Calculated properties

According to LAK on r2SCAN geometries, an H atom (neighbours Ga at 1.62 Å (which has 3 O), Zn at 1.84 Å (4 O); nearest O at 2.70 and 2.71 Å) at an O vacancy holding one H (charge -1; as H on metal; the missing O was bonded to 1 In, 1 Ga and 1 Zn; nearest metals Ga at 1.8 Å, Zn at 1.9 Å, In at 2.6 Å, Ga at 2.8 Å and Ga at 3.4 Å) in amorphous InGaZnO4 of low density (5.53 g/cm³) (remark: such values missed their lab check, which had only other elements; a learned potential made the glass; metals trap two of the electrons, and in HSE06 such forms are almost never as stable as charge +1) has a C_Q(²H) of 0.070 MHz and an asymmetry η_Q of the quadrupole coupling tensor of 0.31.